compound, space group, system, lab value, theory, electron work function [eV]
YNi4Sn6 (001) surface, I-42m, 9.3 Å film, -, LDA, 4.53
Mn2AlSi (100) surface, I4/mmm, 5.6 Å film, -, AM05, 4.29
ZrNi2Si, -, "thin film exposing the (10-10) face, about 10 Å thick (on the ordered crystal's own axes), with Ru for the outermost Ni", -, r²SCAN, 3.92
Rh2Cu2Zn3 (0001) surface, R-3m, 18.1 Å film, -, PBEsol, 4.68
GaP (0001) surface, R-3m, 19.1 Å film, GaP (F-43m): work function = 4.8 eV, HSE06, 4.52
Ta2PtAl3, P63/mmc, "(10-10) surface, 4.5 Å film", -, PBEsol, 4.34
LaRuSn3, I4mm, "(100) surface, 9.5 Å film", -, optPBE-vdW, 4.28
Hf6GaP2 (10-10) surface, P-62m, 6.2 Å film, -, PBEsol, 3.88
V2S, P4/nmm, "two-dimensional crystal, 3 layers", -, HSE06+D3(BJ), 4.31
YAgCu (110) surface, I4mm, 10.0 Å film, -, r²SCAN, 3.49
Zr2AuC, Cmcm, "(100) surface, 4.9 Å film", -, AM05, 3.14
NbMoAl6 (010) surface, C2/m, 3.9 Å film, -, PBEsol, 4.30
Ta6Ru5Rh, -, "(100) film, about 12 Å thick ({110} on the underlying tetragonal axes), with Mn for the outermost Ru", -, PBEsol, 4.48
PdAu6In2 (010) surface, C2/m, 6.2 Å film, -, HSE06, 4.65
TiTa2W2Mo4 (100) surface, C2/m, 6.4 Å film, -, HISS, 4.36
LaPt3Sb, I4mm, "(100) surface, 12.5 Å film", -, HSE06, 3.85